We ran r2SCAN with HSE06 band edges on Pd$_{\mathrm{C}}$ in zinc-blende SiC and found that its zero-phonon energy for hole capture at a centre of charge +1 is 1.75 eV, its relaxation energy E$_{rel}$ (hole capture, initial charge +1) is 0.59 eV, its average phonon energy ⟨ħω⟩ for hole trapping at a defect of charge +1 is 57 meV, its classical hole capture barrier from the configuration coordinate diagram (initial charge +1) is 0.58 eV and its emission bandwidth at 300 K for hole capture by a center of charge +1 is 0.48 eV.
When the InCl + F⁻ channel of DEA to gaseous InFCl is calculated with ωB97M-V//ωB97X-D3(BJ) (remark: not checked against measurements), the thermochemical reaction threshold ΔE(0 K) is -0.63 eV.